Simulation summary

compound & space group & system & method & result \\
\hline
yttrium silver aluminum germanide YAgAl4Ge2 & R-3m & (10-10) facet, 3.6 Å thick layer & HSE & density of states within about 0.2 eV of the Fermi level 0.421 states/eV per atom \\
YMnAu4 intermetallic & P4/mmm & (110) facet, 10.0 Å thick layer & HSE & density of states within about 0.2 eV of the Fermi level 0.414 states/eV per atom; spin polarisation near the Fermi level -14.59 %; largest spin moment on one atom 4.603 μB \\